Simulation summary

Crystal; Symmetry; Theory; Bulk modulus [GPa]
ScZrFeSi2; C2/m; MACE-MPA-0 (machine-learned potential); 131